compound	space group	method	result
Ir2NiW	I4/mmm	r²SCAN	magnetic moment at the Ni site 0.18 μB; magnetic moment at the Ir site 0.05 μB
BaCl8Pu2	P-1	r²SCAN+rVV10	magnetic moment at the Pu site 4.74 μB
Cs3Sr4F12	Im-3	r²SCAN	magnetic moment at the F site 0.08 μB
Ga2ScY2	C2/m	r²SCAN	magnetic moment at the Sc site 0.12 μB
CrCuGa2Pd4	P4/mmm	r²SCAN	magnetic moment at the Cr site 3.61 μB; magnetic moment at the Pd site 0.12 μB; magnetic moment at the Cu site 0.07 μB
Ag4Mg3Zr	P4/mmm	r²SCAN	magnetic moment at the Zr site 0.49 μB
Co6NiAs4	P-6m2	r²SCAN	magnetic moment at the Ni site -0.57 μB
FeNiPd4	Cmmm	r²SCAN	magnetic moment at the Fe site 3.49 μB; magnetic moment at the Ni site 1.00 μB
CoMo2Pt8	C2/m	r²SCAN	magnetic moment at the Mo site -0.07 μB; magnetic moment at the Co site 2.20 μB
AuEuTe3Y	Cmcm	r²SCAN+rVV10	magnetic moment at the Eu site 6.93 μB
CaLaSi	Pnma	r²SCAN	magnetic moment at the Ca site 0.08 μB; magnetic moment at the La site 0.33 μB; magnetic moment at the Si site -0.06 μB
Co2Ga2IrMn2Ni	P-4m2	r²SCAN	magnetic moment at the Mn site 3.35 μB; magnetic moment at the Ni site 0.54 μB; magnetic moment at the Ir site 0.05 μB; magnetic moment at the Ga site -0.06 μB
Cl9Li2NpRb3	P-3m1	r²SCAN+U	magnetic moment at the Np site 2.86 μB
C4Cr4Y	I4/m	r²SCAN	magnetic moment at the Cr site 0.86 μB; magnetic moment at the C site -0.12 μB
VPdPt14	P4/mmm	r²SCAN	magnetic moment at the V site 1.34 μB; magnetic moment at the Pd site -0.06 μB
CuFe2Ga	P4/mmm	r²SCAN	magnetic moment at the Fe site 2.71 μB; magnetic moment at the Ga site -0.10 μB
Ni3PdPt	C2/m	r²SCAN	magnetic moment at the Pd site 0.24 μB; magnetic moment at the Pt site 0.33 μB
Cl6CsEu2	P-31m	r²SCAN+rVV10	magnetic moment at the Eu site 6.45 μB
K2LaCeS4	P2/m	r²SCAN+rVV10	magnetic moment at the Ce site 0.99 μB
Hf6CrBi2	P-62m	r²SCAN	magnetic moment at the Cr site 2.38 μB
Nb4VSn2	R-3m	r²SCAN	magnetic moment at the V site 1.61 μB
Mn4TiS8	R-3m	r²SCAN	magnetic moment at the Ti site 0.35 μB
Ra2EuB6O12	R-3	r²SCAN	magnetic moment at the Eu site 6.74 μB
MnPd7	Fm-3m	r²SCAN	magnetic moment at the Mn site 4.27 μB